First-principles data

Compound & Symmetry & System & Functional & Remark & Result & lab value \\
\hline
cubic CsPbBr3 & Pm-3m & - & DFT (r2SCAN) & - & density 4.60 g/cm³; energy above the convex hull of competing phases 20 meV/atom; E_coh 2.98 eV/atom & CsPbBr3 (orthorhombic, Pnma): density = 4.86 g/cm³ \\
C6H6O8N4 & #2 & - & r2SCAN+rVV10 & - & density 2.11 g/cm³; energy above the convex hull of competing phases 562 meV/atom; E_coh 4.57 eV/atom & - \\
InAl3N4 & Cm & (010) surface & DFT (r2SCAN) & - & valence band maximum below the vacuum level 5.59 eV & - \\
NaPt6Ge4 & #187 & - & DFT (r2SCAN) & - & ΔH_f -0.49 eV/atom & - \\
ZB InP & - & - & hybrid DFT (HSE06) & - & ΔH_f -0.34 eV/atom & formation enthalpy = -22 kcal/mol (sphalerite, 298 K) \\
PmCu & Cmcm & - & DFT (r2SCAN) & - & ΔH_f -0.19 eV/atom & - \\
2H delafossite AgAlO2 & - & - & r2SCAN+rVV10 & - & density 6.35 g/cm³; energy above the convex hull of competing phases -59 meV/atom; E_coh 5.38 eV/atom & - \\
Cs2CoF5 & #65 & - & the RPA on the spins' coupling (on r2SCAN+U's orbitals) & - & energy of antiparallel relative to parallel spins in the random phase approximation -42 meV per magnetic atom; J_RPA for the M–X–M superexchange path -20.9 meV & - \\
half-Heusler TiRhSb & F-43m & (211) surface & DFT (r2SCAN) & may be polar & surface energy σ 1.90 J/m² & - \\
RbKSiO3 & C2/m & - & DFT (r2SCAN) & - & net magnetic moment μ 0.00 μ_B/atom & - \\
La3PbBiBr2 & #156 & no spin & r2SCAN+rVV10 & - & ΔH_f -1.48 eV/atom & - \\
Sr2AlO4 & I4/mmm & - & DFT (r2SCAN) & - & max. atomic moment 0.23 μ_B; J_s 0.13 T; spin polarization ratio at the Fermi energy (absolute value) 99 %; ferromagnetic stabilization energy relative to the lowest competing magnetic order 10 meV per magnetic atom & - \\
Sr(OH)F & #11 & - & DFT (r2SCAN) & - & density 3.76 g/cm³; energy above the convex hull of competing phases 14 meV/atom; E_coh 4.77 eV/atom & - \\
D022 VPt3 & #139 & (111) surface plane & DFT (r2SCAN) & - & surface energy σ 2.14 J/m² & - \\
Sc4Te5Se & C2/m & - & DFT (r2SCAN) & - & bulk modulus B 40 GPa & - \\
MnCoGa & #156 & double counting: fixed, bands: pbesol, kelvin: 600 & PBEsol+DMFT at 600 K with a fixed double counting & - & spectral weight on magnetic ions normalised to the total at the poorer edge of the DMFT energy gap, assigned 0 if there is no gap or a broad band sets it 0.00 % & - \\
NiRh4Si2 & #166 & (01-12) surface plane & DFT (r2SCAN) & - & electron work function 4.49 eV & - \\
MgMoO4 & P-1 & - & DFT (r2SCAN) & - & density 4.68 g/cm³; energy above the convex hull of competing phases 6 meV/atom; E_coh 5.60 eV/atom & - \\
Sc4Pt7Ga6 & Im-3m & - & DFT (r2SCAN) & - & density 11.68 g/cm³; energy above the convex hull of competing phases -43 meV/atom; E_coh 5.38 eV/atom; total density of states (TDOS) at E_F 0.28 per eV per atom & - \\
MgCu2-type ScNi2 & - & - & DFT (r2SCAN) & - & G 67 GPa; Young modulus 177 GPa & - \\
PrCo2B2 & #139 & - & DFT (r2SCAN) & - & density 7.23 g/cm³; energy above the convex hull of competing phases -66 meV/atom; total density of states (TDOS) at E_F 0.38 per eV per atom & - \\
ZnGaON & #26 & - & DFT (r2SCAN) & - & density 5.86 g/cm³; energy above the convex hull of competing phases 76 meV/atom; E_coh 4.06 eV/atom & - \\
CuCdF4 & #140 & - & DFT (r2SCAN) & - & G 37 GPa; Young modulus 98 GPa & - \\
Gd3RuO7 & #36 & - & DFT (r2SCAN) & - & bulk modulus B 133 GPa & - \\